Simulation summary

Compound & Symmetry & Case & Theory & Result \\
\hline
Co$_{2}$PtCu$_{5}$ & Cmmm, #65 & Ru$_{\mathrm{Co}}$ (next to 2 Co and 10 Cu), 1 out of 8 & r2SCAN meta-GGA & electronic density of states near the Fermi level (within about 0.4 eV) 0.581 states/eV per atom; spin polarization near the Fermi level -48.32 %; maximum site-projected spin moment 2.062 μ_B \\
Y6Ga2Al & P-62m & neutral Y vacancy (11-fold site), 27-atom cell, from the pure elements & DFT (PBEsol) & formation enthalpy 2.04 eV \\